Computed values

Co<sub>3</sub>CuAl<sub>4</sub> [P3m1] / r2SCAN+rVV10 / density of states within about 0.2 eV of the Fermi level 0.414 states/eV per atom / spin polarisation near the Fermi level -27.06 % / shear modulus (Hill average) 53.12 GPa / Young's modulus (Hill average) 140.2 GPa / elastic constant C11 219.7 GPa / elastic constant C12 105.1 GPa
Sr<sub>2</sub>LaNbO<sub>6</sub> [C2/m] / DFT-PBEsol (remark: without LO-TO splitting) / top optical phonon 748 cm⁻¹
RuRhNi2Cu8 [I4/mmm] / DFT-PBEsol (remark: doubtful) / net moment 0.08 μB per atom
reidite (ZrSiO4) [I41/a], at 4 GPa / HSE06+BSE / binding energy of the lowest direct exciton 0.782 eV / energy of the lowest bright exciton 5.417 eV / onset of strong absorption (10 per μm) 5.285 eV / reflectance at 589 nm 12.72 % / refractive index at 589 nm 2.109 [measured: ZrSiO4 (zircon, I41/amd) at ambient pressure: refractive index = 1.95 (at 589 nm)]
Sn3ZnTe4 [R-3m] / DFT-r2SCAN / computed band gap 0.00 eV
Ti<sub>2</sub>FeCo<sub>2</sub> [Immm], -1% uniaxial strain along [001] / EAM (force field) / energy relative to the unstrained cell 0.627 meV/atom / uniaxial stress, positive in tension -1.407 GPa
V<sub>2</sub>AgO<sub>6</sub> [P-1], at 4 GPa / DFT-HSE06 (remark: doubtful: the run may have ended in a false, metastable or unconverged electronic or spin state) / computed band gap 0.00 eV
C<sub>2</sub>H<sub>12</sub>Ga<sub>2</sub>N<sub>2</sub> [P2<sub>1</sub>/c], at 1 GPa / HSE06+D3 / longest distance from N to its first shell of neighbours 1.020 Å / change in volume -7.925 %
Rh<sub>3</sub>NiGa<sub>2</sub> [P-3m1], -1% uniaxial strain along [1-100] / PBEsol+DMFT / largest lasting moment of a d shell in the paramagnet 0.585 μB / largest instantaneous moment of a d shell 1.189 μB / mass enhancement of the quasiparticles 1.836
LaLuO3 [P3m1], -0.75% uniaxial strain along [11-20] / AM05 (remark: doubtful) / mean electron mass 1.10 electron masses
Ti4CuNi [P4/mmm], at 8 GPa / DFT-PBEsol / volume 13.8 Å³ per atom
Sc<sub>2</sub>S<sub>2</sub>Te [Immm] / PET-OMat-S (machine-learned potential) / bulk modulus 44 GPa
tetragonal Zn4SeSTe2 [I-4, No. 82] / SevenNet-l3i5 (machine-learned potential) / shear modulus (Hill average) 19.90 GPa / Young's modulus (Hill average) 53.10 GPa / elastic constant C11 71.27 GPa / elastic constant C12 46.51 GPa / elastic constant C13 45.46 GPa / elastic constant C33 63.89 GPa
BaRhO<sub>6</sub>Br [P312] / EV93 (remark: doubtful) / mean electronic relative permittivity 8.435 / long-wavelength refractive index (mean over directions) 2.904
CaIrO3-type MgSiO<sub>3</sub> / AM05 (remark: doubtful: it includes the strain energy of another functional's geometry) / energy of formation -2.59 eV per atom [measured: MgSiO3 (enstatite, Pbca): formation enthalpy = -1548.9 kJ/mol (298 K)]
Pd<sub>4</sub>Co<sub>4</sub>Si<sub>3</sub>Ge [I4mm] / DFT-PBEsol / density 9.009 g/cm³ / mean distance to the nearest neighbour 2.309 Å / lattice constant a 4.985 Å / lattice constant c 12.14 Å / mean distance from the Co site to its 12 nearest neighbours 2.536 Å
MgZnSn<sub>2</sub>As<sub>4</sub> [Aem2] / MS-PBEl (remark: doubtful: it includes the strain energy of another functional's geometry) / energy relative to the I-4 order 23.71 meV/atom
Sc<sub>2</sub>TiO [P6<sub>3</sub>/mmc], on the lattice of Sc2ZrO / PBEsol+DMFT / largest lasting moment of a d shell in the paramagnet 0.299 μB / largest instantaneous moment of a d shell 1.713 μB / mass enhancement of the quasiparticles 1.123
Pb<sub>2</sub>Cd<sub>2</sub>SnSe<sub>5</sub> [C2/m] / DFT-HSE06 / density 7.263 g/cm³ / mean distance to the nearest neighbour 2.899 Å / lattice constant a 13.95 Å / lattice constant b 4.217 Å / lattice constant c 10.31 Å / β of the conventional cell 119.6 °
MgPbMo<sub>2</sub>O<sub>8</sub> [I-4] / DFT-HSE06 / energy of formation -1.98 eV per atom
Lu<sub>4</sub>InGaN<sub>2</sub> [P-6m2] / PET-OMat-S (machine-learned potential) / volume 18.9 Å³ per atom
Ba<sub>2</sub>CoAuN<sub>2</sub> [Pmmm] / PET-OMat-S (machine-learned potential) / bulk modulus 80 GPa
ZnO / GW (G0W0 from PBE) / computed smallest direct gap 1.892 eV [measured: band gap = 3.3 eV (hexagonal)]
Ti2GaC [R3m], -2% uniaxial strain along [1-100] / DFT (LDA) / density of states within about 0.2 eV of the Fermi level 0.342 states/eV per atom / mean Fermi velocity 4.185 10⁵ m/s